First-principles data

[rev-vdW-DF2] tetragonal RhNi3Al4 (P4/mmm, No. 123): electronic DOS in a window of about ±0.2 eV centered on the Fermi energy = 0.511 states/eV per atom
[HSE12s] CsCl-type TaMo, keeping the MoW lattice: calculated Eg = 0.0 eV
[HLE17] orthorhombic NaHS (Cmme, No. 67): calculated Eg = 4.4 eV
[TASK] monoclinic C6H2Cl2O4 (P21/c, No. 14), under 6 GPa pressure: hole effective mass (harmonic mean over directions) = 2.115 m0